amorphous SiO2 with 4.1 OH per nm², band of the antisymmetric deformation of CH3 bonded to N (3 modes per cell) at the reacting site before the step O-H* + (O)2Hf(C5H5)(NMe2)* → (O)3Hf(C5H5)* + HNMe2 (earlier: HfCp(NMe2)3 binds at O-H and loses NMe2 as HNMe2, then the grafted group loses NMe2 as HNMe2 to another O-H), 1.5 nm² cell | PBEsol (remark: such values missed their lab check in r2SCAN+rVV10; one small patch, and a learned potential made the glass) | intensity-weighted band center in the harmonic approximation: 1423 cm-1
o-hafnium oxide (space group No. 29), Si at the Hf position neighboring a native O interstitial, charge -2, at a 3-fold site of O, C1 symmetry, local vibrational mode: the highest of 3 found about its light atoms, mainly a stretch of Si-O | PBEsol at r2SCAN's lattice (remark: its lab check passed, but had no case like this) | harmonic frequency ω: 828 cm-1
β-Si3N4(0001) with 6.0 NH2 and 6.0 NH per nm², band of the Si-N stretch of NH2 bonded to Si (3 modes per cell) at the reacting site before the step N-H* + SiPh(OMe)3 → N-SiPh(OMe)2* + MeOH, 1.5 nm² cell | r2SCAN+rVV10 (remark: such values missed their lab check in r2SCAN+rVV10) | intensity-weighted band center in the harmonic approximation: 835 cm-1 | harmonic wavenumber after deuteration (H → D): 794 cm-1
clean Ir(111), band of the symmetric C-H stretch of CH2 bonded to two C (2 modes per cell) at the reacting site after the step Ru(EtCp)2 → C14H17Ru* + H* (Ru(EtCp)2 dissociates at a C-H bond of an ethyl's CH3), A_cell = 1.0 nm² | PBEsol (remark: such values missed their lab check in r2SCAN+rVV10; the product may have lower forms) | intensity-weighted band center in the harmonic approximation: 2893 cm-1
clean Mo(110), band of the C-H stretch of CH bonded to two C and two Mo (the higher in wavenumber of 2 such; one mode per cell) at the reacting site after the step C5H5* → C5H4* + H* (earlier: Cp is adsorbed alone), A_cell = 1.1 nm² | rev-vdW-DF2 (remark: such values missed their lab check in r2SCAN+rVV10; the product may have lower forms) | harmonic frequency ω: 2807 cm-1
clean Ru(0001), band of the symmetric stretch of H bonded to Ru and Si (mixed with the antisymmetric stretch of H bonded to Ru and Si; 2 modes per cell) at the reacting site after the step SiH3(NiPr2) → SiH3* + NiPr2*, A_cell = 1.0 nm² | r2SCAN+rVV10 (remark: such values missed their lab check in r2SCAN+rVV10; the product may have lower forms) | intensity-weighted band center in the harmonic approximation: 1725 cm-1 | harmonic wavenumber after deuteration (H → D): 1226 cm-1